First-principles data

We ran HSE06 on Mn2F3 in F-43m and found that its formation energy is -2.36 eV/atom.

When Ta4B27 in P-3m1, No. 164 (spin polarization neglected) is calculated with r2SCAN, the formation energy is -0.21 eV/atom.

When ordered TiP2Te0.5Se5.5 in P1, No. 1 is calculated with r2SCANh, the formation energy is -0.52 eV/atom.

We ran r2SCAN on ScTiPt2 in P21/m, No. 11 and found that its formation energy is -1.14 eV/atom.

When Sc4BN5 in C2, No. 5 is calculated with r2SCAN, the formation energy is -1.93 eV/atom.

We ran r2SCAN on CaGaSb2 in P21/m, No. 11 and found that its formation energy is -0.52 eV/atom.

When CoAl2 in P-62m, No. 189 (spin polarization neglected) is calculated with r2SCAN, the formation energy is -0.33 eV/atom.

When ThVN3 in R3c, No. 161 is calculated with r2SCAN, the formation energy is -1.49 eV/atom.

We ran r2SCAN+rVV10 on SnSiF in P2/c, No. 13 and found that its formation energy is -1.33 eV/atom.

When iridium sesquioxide (Ir2O3) in Imma, No. 74 is calculated with r2SCAN, the formation energy is -0.46 eV/atom.

We ran r2SCAN+rVV10 on HoCCl6 in P-1, No. 2 and found that its formation energy is -1.48 eV/atom.

We ran r2SCAN on GaTi3N4 in Pm, No. 6 and found that its formation energy is -1.43 eV/atom.